crystal & space group & method & enthalpy of formation [eV atom⁻¹] & expt. \\
\hline
K2TaNbO6 & P4mm & r2SCAN & -2.9 & - \\
Ni3CuAl6 & P3m1, trigonal & r2SCAN & -0.6 & - \\
KSm3Cu8Si6As2 & P4/mmm, tetragonal & r2SCAN & -0.6 & - \\
Al4Si12C15 & I-43m & HSE06 & -0.1 & - \\
Zr7TiNi8CAs7 & Pm & PBEsol & -0.9 & - \\
In2(CN2)3 & P6322, hexagonal & r2SCAN & 0.0 & - \\
KPb4Sn10MoTe16 & P4/mmm, tetragonal & r2SCAN+rVV10 & -0.4 & - \\
Li7Pt2Ag9Sn6 & Pmm2, orthorhombic & r2SCAN & -0.3 & - \\
NiHfF7 & P21 & r2SCAN+rVV10 & -3.1 & - \\
CuSi2P3 & Cc & HSE06 & -0.3 & - \\
Zr3B2CS2 & P3m1, trigonal & r2SCAN & -1.2 & - \\
Rb2Ti30Mo6N39 & P-31m, trigonal & r2SCAN & -1.6 & - \\
LaCoAl & C2/m, monoclinic & PBEsol & -0.4 & - \\
Sr3Sc2O5Te & P4/mmm, tetragonal & r2SCAN+rVV10 & -3.3 & - \\
AlAsO4 & I41md & r2SCAN & -2.2 & AlAsO4 (P3121): formation enthalpy = -1431.1 kJ/mol (298.15 K) \\
Ir7As5Te2Se9 & P1 & r2SCAN+rVV10 & -0.5 & - \\
TaFeSn & F-43m, cubic & r2SCAN & 0.1 & - \\
Ir5Pt2 & R-3m & r2SCAN & 0.0 & - \\
LiHgZn2AlS5 & P1, triclinic & r2SCAN+rVV10 & -1.0 & - \\
LaMo2SbO9 & C2/c, monoclinic & r2SCAN & -2.4 & - \\
ScFe4B & P6/mmm, hexagonal & r2SCAN & -0.2 & - \\
lithium tungstate-II & - & r2SCAN & -2.4 & Li2WO4 (R-3): formation enthalpy = -1603 kJ/mol \\
TlTaO3 & Pm-3m, cubic & r2SCAN & -2.4 & - \\
ThGeTe & I4/mmm & r2SCAN & -1.1 & - \\